[r²SCAN+rVV10] (011̄2)-oriented BaHgO₂ surface (space group R3̄m): semilocal EA = 1.88 eV, ionisation potential from a semi-local functional = 4.81 eV